Calculated properties

CsCl-type MgRh in Pm-3m; DFT (r2SCAN); lattice constant a 3.0904 Å [lab value: a = 3.099 Å (CsCl type, 298 K)]
hydroxylated monoclinic ZrO2(-111), with 4.5 bridging OH per nm², surface Zr atom (bonded to 6 O; 1.4 Å below the adsorbate-free surface's top heavy atom) beside reacted SiMe3Cl (split into C3H9Si (on O) and Cl (on Zr)), coverage 0.75 per nm²; r2SCAN ΔSCF on r2SCAN+rVV10 geometries (remark: its lab check passed, but had no case like this; other products may be lower; less sure for a transition metal in a compound); Zr 3d5/2 CLS relative to the substrate component 0.35 eV; initial-state term of ΔEB(Zr 3d5/2) relative to the substrate line 0.28 eV; final-state (screening) contribution to the Zr 3d5/2 binding energy shift from the substrate line 0.07 eV
CH₃CH₂CH₂C adsorbed on the Al/Ir-terminated IrAl(110) surface; optB88-vdW//rev-vdW-DF2 (remark: the same calculation in rev-vdW-DF2 missed its lab check); formation energy w.r.t. CH₄(g) + H₂(g) 2.82 eV
the gas-phase dissociation RuH(CO) → Ru(CO) + H; B2GP-PLYP-D3(BJ)//ωB97X-D3(BJ) (remark: not checked against measurements); bond dissociation energy D_0 2.73 eV
amorphous In-Ga-Zn oxide (In:Ga:Zn = 1:3:6), O atom (bonded to 1 Ga and 3 Zn; 3.98 Å from the defect) at interstitial H (charge -1; as a hydroxyl; nearest metals Ga at 2.4 Å, Zn at 2.6 Å, In at 2.7 Å, In at 2.7 Å and Zn at 3.0 Å); HSE06 on r2SCAN geometries (remark: such values missed their lab check; a learned potential made the glass; metals trap two of the electrons, and in HSE06 such forms are almost never as stable as charge +1); C_Q(¹⁷O) -2.34 MHz
bare Cu(111) against amorphous Si₃N₄ having 4.3 NH₂ and 4.3 NH sites per nm², initial uptake of tetrakis(tert-butoxo)hafnium after the inhibitor aniline (100 Pa; a layer with a one-molecule gap in each cell wherever it stays), p_precursor = 10 Pa; transition-state theory on rev-vdW-DF2//r2SCAN+rVV10 (no better than guessing on published processes) (remark: this method missed its lab check on sticking probabilities; first steps on ideal surfaces, not a film's selectivity; one patch of a glass that a learned potential made; the limits are for a further step that takes 1 s or no time; the slab has a lower form; this approach missed its lab check on selectivity; uptake on Cu(111) is rough); lower estimate of log10 of the relative uptake rate, Cu(111) vs. Si₃N₄, at T = 250 °C -3.2; lower estimate of log10 of the relative uptake rate, Cu(111) vs. Si₃N₄, at T = 350 °C -4.1; upper estimate of log10 of the uptake rate on Cu(111) relative to Si₃N₄ at 250 °C -0.3; upper estimate of log10 of the uptake rate on Cu(111) relative to Si₃N₄ at 350 °C 0.2
a single Cu adatom on two layers of pseudomorphic Nb on W(110); r2SCAN+rVV10 (remark: not checked against measurements; the added element's arrangement is assumed); hopping diffusion barrier E_hop along the lowest-barrier direction 0.258 eV
gaseous HNiPr2, name: diisopropylamine; r2SCAN-D4//ωB97X-D3(BJ); adiabatic ionization potential 7.45 eV
HfNi₂Si₂ in I4/mmm, no. 139, at the r2SCAN equilibrium geometry; hybrid DFT (HSE06); specific Sharvin conductance, (001) plane 0.911 ×10¹⁵ S/m²; specific Sharvin conductance, (100) plane 0.687 ×10¹⁵ S/m²; specific Sharvin conductance, (110) plane 0.658 ×10¹⁵ S/m²; specific Sharvin conductance, (101) plane 0.730 ×10¹⁵ S/m²; specific Sharvin conductance, (111) plane 0.670 ×10¹⁵ S/m²
2H-tungsten(IV) sulfide in P6₃/mmc, no. 194, manganese interstitial defect; hybrid DFT (HSE06) (remark: a lower state may be missing; a further charge may be stable; this method missed its lab check); most positive stable charge 2 e; lowest stable charge state 0.00 e
N solutes at the coherent Σ3 (112) twin, tilt axis [11̄0], in bcc Mo, 1.37 solute atoms/nm²; DFT (r2SCAN) (remark: this method missed its lab check); segregation energy at the most stable site, relative to the most stable site in bulk Mo (negative = bound) -1.46 eV
a-In–Ga–Zn–O with cation ratio In:Ga:Zn = 2:1:3, O atom (bonded to 1 In, 1 Ga and 1 Zn; 3.04 Å from the defect) at interstitial H (charge -1; as a hydroxyl; nearest metals Zn at 2.4 Å, Zn at 2.5 Å, In at 2.6 Å, In at 2.6 Å and In at 2.7 Å); HSE06 on r2SCAN geometries (remark: such values missed their lab check; a learned potential made the glass; metals trap two of the electrons, and in HSE06 such forms are almost never as stable as charge +1; includes a lasting rearrangement of the glass); C_Q(¹⁷O) -5.59 MHz
a Si dangling bond (backed by two O and one Si) near the interface of SiO2 on Si0.75Ge0.25(110) strained to Si, 1.4 Å into the amorphous SiO2 from interface 1, total charge 0, reaction: Si• + NH3 → Si-NH2 + H; HISS (remark: one path at one site in one model; the released atom ends up bonded, not free; an end point may not be fully relaxed; the path dips below its end; not checked against measurements); relative energy of the final state (zero: separated neutral dangling bond and NH₃ gas molecule) -0.04 eV
neutral Si atom interacting with a neutral Sb atom in vacuum, energy: CM frame, scattering: classical, potential: repulsive part, state: lowest found; scalar-relativistic CCSD(T) (remark: not checked against measurements; the basis may hold a barely bound electron too tightly); transport cross section at 3000 eV 0.591 Å²
gaseous SnH2(CO), name: carbonyldihydridotin; PBE0-D3(BJ)//ωB97X-D3(BJ) (remark: not checked against measurements); vertical ionization energy 8.58 eV; adiabatic ionization potential 8.15 eV; AEA 0.91 eV; first VDE of the corresponding monoanion 1.41 eV
amorphous InGaZnO₄ with a low mass density of 4.75 g cm⁻³, O atom (bonded to 2 In, 1 Ga and 1 Zn; 2.68 Å from the defect) at an O vacancy (charge 0; the missing O was bonded to 1 In, 1 Ga and 2 Zn; nearest metals Zn at 2.1 Å, Ga at 2.2 Å, In at 2.3 Å, Zn at 2.4 Å and Zn at 3.0 Å); HSE06 on r2SCAN geometries (remark: such values missed their lab check; a learned potential made the glass); C_Q(¹⁷O) 3.73 MHz
gas-phase dissociation GaMe2(NiPr2)⁺ → GaMe2 + NiPr2⁺ (rearranged); ωB97M-V//ωB97X-D3(BJ) (remark: not checked against measurements); dissociation energy (T = 0 K) 1.43 eV
zinc-blende GaAs in F-43m, C on As's site next to interstitial H, charge 0, C3v symmetry, local vibrational mode: the 3rd highest of 4, 2-fold degenerate; DFT (r2SCAN); harmonic vibrational wavenumber 558 cm⁻¹; harmonic vibrational frequency (64-site supercell, single k-point) 558 cm⁻¹; harmonic vibrational frequency of the deuterated defect (H → D) 480 cm⁻¹; ω_harm (¹²C → ¹³C at the defect's C) 542 cm⁻¹
dissociation of adsorbed SiHBr into adsorbed SiH and Br on Si/Ti-terminated C54 TiSi₂(131) (a < b < c setting); harmonic transition-state theory on r2SCAN+rVV10//rev-vdW-DF2 (remark: the same calculation in rev-vdW-DF2 missed its lab check on barriers); log10 of the forward rate constant in s⁻¹ at 200 °C 11.9; log10 of the forward rate constant in s⁻¹ at 300 °C 12.1; log10 of the forward rate constant in s⁻¹ at 400 °C 12.1; base-10 logarithm of the per-site reverse rate constant in s⁻¹ at 300 °C and unit coverages 6.9
MoO₂Br₂* + H* → MoO₂Br* + HBr* on the Mo/N-terminated β-Mo₂N(001) surface; optB88-vdW//rev-vdW-DF2 (remark: this method puts whole depositions too far uphill); reaction energy for separately adsorbed reactants and products 2.26 eV
elementary step Al(CH₃CH(CH₂)CH₃)Cl* → CH₃CH(CH₂)CH₃* + AlCl* on RuAl(100) (Al termination); rev-vdW-DF2 (remark: this method missed its lab check); Ea from the adsorbed reactant 0.78 eV
gaseous Mg(allyl), name: (allyl)magnesium; binary-encounter-Bethe (BEB) theory on Hartree-Fock orbitals with an ωB97M-V threshold (remark: not checked against measurements); σ_max (total electron-impact ionization) 11.1 Å²; E(σ_max) for electron-impact ionization 59 eV
TiN(111) with a mixed O/OH termination (O:OH = 2:1) filling all sites of the next N layer, C atom (in C6H19N2Si, which has no bond to the surface; bonded to 3 H and N; C-N 1.46 Å) of reacted SiMe2(NMe2)2 (turned into C6H19N2Si (with H from the slab, with no bond to the surface)), adsorbed at an areal density of 1.08/nm²; r2SCAN ΔSCF on r2SCAN+rVV10 geometries (remark: not checked against measurements; an idealized termination; other products may be lower; the hole is probably overscreened in this small cell; a charge-transfer final state, so the main line may lie higher); EB(C 1s) + Φ(adsorbate-free surface) − EB(C 1s, C bonded to 3 H and N in SiMe2(NMe2)2 gas) -0.32 eV; final-state (screening) part of the C 1s shift (relative to C bonded to 3 H and N in gaseous SiMe2(NMe2)2, after adding the adsorbate-free surface's work function) -1.47 eV
Cu(111) (clean surface), reaction nPrCOOH → C4H7O2* + H* (by C-H scission; nPrCOOH = butanoic acid), surface cell area 0.88 nm²; rev-vdW-DF2//r2SCAN+rVV10 (remark: r2SCAN+rVV10 missed its lab check on barriers); activation barrier from the adsorbed state 1.41 eV; transition-state level, with the zero of energy at the separated reactants 0.83 eV